Q: What does PBEsol give for substitutional boron on the zinc site (site 1 of 2) in MgO<sub>2</sub>Zn in Pmma (1-in-8 replacement)?
A: The energy of substitution is 2.13 eV.

Task: estimate the PET-OMat-S (machine-learned potential) result for AgCu3P4Se4 in Pm.
Answer: polycrystalline shear wave velocity 2.134 km/s and Debye temperature from elastic constants 260.1 K

Q: What does PBEsol give for a neutral Nb vacancy defect (Vac_Nb) in Ti-Nb-Rh compound Ti2NbRh3 in P4/mmm (supercell of 24 atoms)?
A: The near-Fermi-level density of states (DOS, window half-width ≈ 0.4 eV) is 0.918 states/eV per atom.

Q: What does r2SCAN give for the Zr-Au-Ga compound Zr4AuGa in P4/mcc?
A: The volume per atom is 20.8 Å³ per atom.

Q: What does PBEsol give for a neutral Na vacancy defect (Vac_Na) in K2NaI3 (potassium sodium iodide) in Immm (supercell of 30 atoms) (remark: doubtful)?
A: The net spin magnetic moment per cell is 0.228 μB and the maximum atom-resolved spin moment is 0.017 μB.

Q: What does PBEsol give for a (100)-oriented surface of RhCuSe4 (rhodium copper selenide) in P2/m (thickness t = 19.2 Å)?
A: The near-Fermi-level density of states (DOS, window half-width ≈ 0.2 eV) is 0.348 states/eV per atom.

Task: estimate the PBEsol result for CaSr2BaSb2O in I4mm.
Answer: volume per atom 30.2 Å³ per atom

Q: What does rev-vdW-DF2 give for InAlS2 (indium aluminum sulfide) in C2/m?
A: The near-Fermi-level density of states (DOS, window half-width ≈ 0.2 eV) is 0.066 states/eV per atom.

Q: What does PET-OMat-S (machine-learned potential) give for the (101) surface of WCo5Al4 in P4/mmm (10.9 Å film)?
A: The specific surface energy is 2.70 J m⁻².

Task: estimate the HLE16 result for a B3N2As(100) slab in I-4m2 (thickness t = 5.7 Å) (remark: doubtful).
Answer: electron work function 4.97 eV

Q: What does r2SCAN+SOC give for V2NbTa2C5 (vanadium niobium tantalum carbide) in I4/mmm?
A: The near-Fermi-level density of states (DOS, window half-width ≈ 0.2 eV) is 0.460 states/eV per atom.

Q: What does PET-MAD-S 1.6 (machine-learned potential) give for the (110) surface of Ti2MoPd in Fm-3m (6.6 Å film)?
A: The specific surface energy is 2.57 J m⁻².